First-principles data

In the lab, FeSb2 (Pnnm) shows a formation enthalpy of -15.1 kJ/mol, or -0.0522 eV/atom (298 K). PBE predicts that the iron antimonide FeSb2 in Pnnm has an E_form of 0.10 eV per atom.